First-principles data

Calculations on Ni_Al in alpha-Al2O3 (R-3c) (charge -2, spin 1/2, about C1 symmetry, nucleus: O with 3 Al at 1.77 to 1.87 Å and 1 Ni at 2.00 Å, 2.0 Å from the atom with the most spin) with PBEsol on HSE06 geometries yield an a_iso(¹⁷O) of -7.27 MHz, a ¹⁷O anisotropic HFCC A_aniso (A∥ = A_iso + 2A_aniso) of -2.80 MHz, a ¹⁷O quadrupolar coupling constant CQ of 1.90 MHz and a ∫(ρ↑ − ρ↓) dV over the atom's Voronoi cell of 0.009 electrons.
With DD-PBE0 on HSE06 geometries, we obtain for a nearest-neighbor Y_Hf–H_i pair in baddeleyite-type HfO2 (charge +1, spin 1/2, about C1 symmetry, nucleus: O with 3 Hf at 2.04 to 2.16 Å, 2.71 Å from the atom with the most spin) an a_iso(¹⁷O) of -12.2 MHz, a ¹⁷O anisotropic HFCC A_aniso (A∥ = A_iso + 2A_aniso) of -13.4 MHz, a ¹⁷O quadrupolar coupling constant CQ of -1.46 MHz and a ∫(ρ↑ − ρ↓) dV over the atom's Voronoi cell of 0.078 electrons.